First-principles data

Q: What does DFT (r2SCAN) give for ScIn2S4 [Imma]?
A: The scandium 3d occupation number per atom is 1.6, the indium 5s occupation number per atom is 1.1, the occupied In 5s band center relative to the Fermi level is -6.93 eV, the indium 5p occupation number per atom is 1.4, the sulfur 3p occupation number per atom is 4.7 and the occupied S 3p band center relative to the Fermi level is -4.37 eV.

Q: What does DFT (r2SCAN) give for NiUS3 [Pnma]?
A: The nickel 3d occupation number per atom is 8.7, the occupied Ni 3d band center relative to the Fermi level is -2.00 eV, the uranium 6d occupation number per atom is 2.4, the uranium 5f occupation number per atom is 2.9, the occupied U 5f band center relative to the Fermi level is -1.03 eV and the sulfur 3p occupation number per atom is 4.5.

Task: estimate the DFT (r2SCAN) result for K3Tl3ZnF8 [R-3m].
Answer: potassium 3p occupation number per atom 6.0, VBM-referenced center of mass of the occupied K 3p partial DOS -11.12 eV, thallium 6s occupation number per atom 1.8, VBM-referenced center of mass of the occupied Tl 6s partial DOS -2.47 eV, thallium 6p occupation number per atom 0.5 and VBM-referenced center of mass of the occupied Tl 6p partial DOS -2.79 eV

Task: estimate the DFT (r2SCAN) result for W6Mn7 [R-3m].
Answer: tungsten 5d occupation number per atom 5.0, occupied W 5d band center relative to the Fermi level -2.70 eV, manganese 3d occupation number per atom 5.7 and occupied Mn 3d band center relative to the Fermi level -2.69 eV

Task: estimate the DFT (r2SCAN) result for La6NiGa2 [P-62m].
Answer: lanthanum 5d occupation number per atom 2.3, occupied La 5d band center relative to the Fermi level -1.28 eV, lanthanum 4f occupation number per atom 0.1, occupied La 4f band center relative to the Fermi level -0.97 eV, nickel 3d occupation number per atom 8.8 and occupied Ni 3d band center relative to the Fermi level -2.14 eV

Task: estimate the DFT (r2SCAN) result for Y2Pd5Ag [I4/mmm].
Answer: yttrium 4d occupation number per atom 2.0, occupied Y 4d band center relative to the Fermi level -2.97 eV, palladium 4d occupation number per atom 9.3, occupied Pd 4d band center relative to the Fermi level -2.89 eV, silver 4d occupation number per atom 9.7 and occupied Ag 4d band center relative to the Fermi level -5.26 eV

Q: What does DFT (r2SCAN) give for Mg5NiAu4 [P4/mmm]?
A: The nickel 3d occupation number per atom is 9.1, the occupied Ni 3d band center relative to the Fermi level is -1.43 eV, the gold 5d occupation number per atom is 9.8 and the occupied Au 5d band center relative to the Fermi level is -5.14 eV.

Task: estimate the DFT (r2SCAN) result for NbVSnC [P-3m1].
Answer: tin 5p occupation number per atom 2.7, occupied Sn 5p band center relative to the Fermi level -3.78 eV, carbon 2p occupation number per atom 3.3 and occupied C 2p band center relative to the Fermi level -4.62 eV

Q: What does DFT (r2SCAN) give for K3Sc(BO3)2 [P-3m1]?
A: The potassium 3p occupation number per atom is 5.9, the VBM-referenced center of mass of the occupied K 3p partial DOS is -12.48 eV, the scandium 3d occupation number per atom is 1.2, the VBM-referenced center of mass of the occupied Sc 3d partial DOS is -3.36 eV, the boron 2p occupation number per atom is 1.1 and the VBM-referenced center of mass of the occupied B 2p partial DOS is -4.40 eV.

Task: estimate the DFT (r2SCAN) result for HfNi4Ga [F-43m].
Answer: gallium 4p occupation number per atom 2.6 and occupied Ga 4p band center relative to the Fermi level -4.13 eV

Q: What does r2SCAN+rVV10 give for Tl3CaPu2S6 [C2/m]?
A: The thallium 6s occupation number per atom is 1.9, the VBM-referenced center of mass of the occupied Tl 6s partial DOS is -4.64 eV, the thallium 6p occupation number per atom is 0.9, the plutonium 6d occupation number per atom is 2.3, the plutonium 5f occupation number per atom is 5.1 and the VBM-referenced center of mass of the occupied Pu 5f partial DOS is -1.37 eV.

Q: What does DFT (r2SCAN) give for Mg6Ir2Pt [P-3m1]?
A: The iridium 5d occupation number per atom is 8.7, the occupied Ir 5d band center relative to the Fermi level is -2.20 eV, the platinum 5d occupation number per atom is 9.5 and the occupied Pt 5d band center relative to the Fermi level is -3.44 eV.